compound, symmetry, case, functional, remark, calculated E_g [eV], expt.
CoIrGe₂, Pmn2₁, -2% strain applied along the [010] axis, HSE06 hybrid DFT, doubtful: it relaxed to a cell whose proportions differ from the given one's by over 8%, 0.00, -
WCuSe2, P63mc, -, HISS, -, 0.00, -
ZrTaIr₆, P4/mmm, -, HSE06 hybrid DFT, -, 0.00, -
HfZrPtS₆, Cm, -, r2SCAN+rVV10, -, 1.33, -
HfTiSe₂Te₂, P3̄m1, +1.5% strain applied along the [112̄0] axis, BEEF-vdW, -, 0.00, -
Cu2ZnSiS4, Pmn21, at 10 GPa, mTASK, -, 2.93, "Cu2ZnSiS4 (orthorhombic wurtz-stannite, Pmn21) at ambient pressure: optical gap = 3.25 eV (optical band edge)"
Rb₂NaAgTiSe₄, C222, 2 GPa, optB86b-vdW, -, 1.30, -
CaVSb₂, R3m, -, LAK, -, 0.00, -
Zn₂SiGeSe₆, R3, -0.75% strain applied along the [0001] axis, optB88-vdW+U, -, 0.20, -
SrLaPd₂P₂, P3̄m1, -, HSE06 hybrid DFT, -, 0.00, -
LiSn₂I₅, C2, -, optB88-vdW, -, 1.32, -
MgSbSe2I, C2/m, "+1.6% uniaxial strain along [100], other dimensions held", HSE06 hybrid DFT, -, 1.92, -
Cu₄Al, C2/m, -, HSE06 hybrid DFT, -, 0.00, -
Zn2GeSiN4, I-42m, -2% uniaxial strain along [001], evGW0@r2SCAN, -, 3.65, -
Be₂SnGeAs₄, I4̄, -, WC, -, 0.56, -
antiperovskite Na₃OI, -, -, LC-ωPBE, -, 8.71, -